Calculated properties

Formula & Symmetry & System & Theory & Remark & Reciprocal of the direction-averaged inverse hole effective mass [mₑ] \\
\hline
AuGaCl$_4$ & C2/m & P = 2 GPa & PBE+D3(BJ) & doubtful & 1.220 \\
ordered SrHf$_{0.5}$Zr$_{0.5}$O$_3$ & Pmm2 & - & PBEsol & doubtful & 1.361 \\
Cu2InGaO4 & P-3m1 & - & PBEsol & doubtful: the gap is so narrow that the bands may be inverted & 3.115 \\
GeSe & - & sheet & r2SCAN+rVV10 & - & 0.169 \\